{"formula": "gas-phase reaction BCl2(NHiPr) → BHCl2 + HN=CMe2", "xc": "transition-state theory on CCSD(T)//PBE0-D3(BJ)", "remark": "not checked against measurements", "log10 of the high-pressure rate constant in s⁻¹ (200 °C)": -12.3, "log10 of the high-pressure rate constant in s⁻¹ (300 °C)": -7.8, "log10 of the high-pressure rate constant in s⁻¹ (400 °C)": -4.7}
{"formula": "gas-phase dissociation GeMe2Et⁺ → GeMe2⁺ + C2H5", "xc": "ωB97M-V//ωB97X-D3(BJ)", "remark": "not checked against measurements", "dissociation energy at 0 K [eV]": 3.52}
{"formula": "adsorbate-free Ag(111) surface", "case": "ordered monolayer of the thiol C12H26S (R-SH → RS* + ½ H2, R = dodecyl)", "xc": "BEEF-vdW on rev-vdW-DF2 geometries", "remark": "not checked against measurements; without the metal adatoms that real thiolates bind; a small difference, which magnifies errors", "reaction energy per added molecule (on going from 3.97 to 4.63 per nm², negative if favourable) [eV]": -1.6, "reaction energy per added molecule (on going from 4.63 to 5.56 per nm², negative if favourable) [eV]": -0.7}
{"formula": "dissociation of adsorbed C2H2 into 2 adsorbed CH on the Al/Rh-terminated RhAl(110) surface", "xc": "optB88-vdW//rev-vdW-DF2", "remark": "not checked against measurements", "reaction energy (each species adsorbed separately) [eV]": 1.29}
{"formula": "an isolated pair of neutral Ar and Ba atoms", "case": "lowest electronic state found, classical scattering by the repulsive part of the potential, Ar striking Ba at rest, by laboratory energy", "xc": "scalar-relativistic r2SCAN", "remark": "not checked against measurements", "nuclear stopping cross section (at 129 eV) [eV Å²]": 232, "nuclear stopping cross section (at 387 eV) [eV Å²]": 403, "nuclear stopping cross section (at 1291 eV) [eV Å²]": 649, "nuclear stopping cross section (at 3873 eV) [eV Å²]": 949}
{"formula": "H-terminated Si(110) (apart from the reaction site)", "case": "band of the bend of SiH bonded to Ge and two Si (2 modes per cell) at the reacting site before the step Cl* + H* → HCl(g) (at two bonded surface atoms (Si-Cl and Ge-H)), A_cell = 1.3 nm²", "xc": "DFT-PBEsol", "remark": "not checked against measurements", "infrared intensity (per cell, field normal to the surface) [km/mol]": 1.1}
{"formula": "gas-phase dissociation Co2(CO)8⁺ (rearranged) → Co(CO)4⁺ + Co(CO)4", "xc": "ωB97M-V//ωB97X-D3(BJ)", "remark": "not checked against measurements; far from the other functionals; the double hybrid and the other functionals disagree; spin-contaminated; a ground state's spin is unsure", "dissociation energy at 0 K [eV]": 0.65}
{"formula": "ethanethiol adsorbed on clean RuAl(110)", "case": "coverage 1.00 per nm², reacted: split into C2H5S (on Ru) and H (on Ru), 1 S-H bond opened", "xc": "r2SCAN+rVV10", "remark": "this method missed its lab check; other products may be lower", "reactive adsorption energy from the gas (negative if exothermic) [eV]": -3.15}